BEEF-vdW predicts that ordered CdAl0.75Ga0.25BiTe [R3m, #160] (remark: doubtful: it includes the strain energy of another functional's geometry) has an E_mix (ref. CdGaBiTe and CdAlBiTe, both R3m) of 0.437 meV/atom.